First-principles data

- ordered GeSe0.75S0.25 [P-1], Sr_Ge defect, ordered alloy, 2i site coordinated by 1 S and 2 Se, mean distance 2.53 Å: r2SCAN+rVV10 nearest-neighbor Sr-S distance (charge state 0) 2.98 Å, distance of the Sr atom from the lattice site, charge 0 0.57 Å